According to DFT (LDA), TaMnPtAl (F-43m) has a density of states N(E) averaged over approximately EF ± 0.2 eV of 0.926 states/eV per atom, a Fermi velocity averaged over the Fermi surface of 2.540 10⁵ m/s, a spin polarization around the Fermi energy of 10.12 % and a maximum site-projected spin moment of 0.225 μB.